DFT results

reaction Ru(cymene)(tmm)* → Ru(CH2C(CH)CH2)(cymene)* + H* on Ru(0001) precovered with 5.0 O per nm², 1.59 nm² cell, cymene: p-cymene, tmm: trimethylenemethane by RPBE//rev-vdW-DF2 (remark: the barrier may be too low, as DFT didn't follow the whole path; any barrier to entering the layer is left out) -> transition-state energy relative to the gas-phase reactant 1.98 eV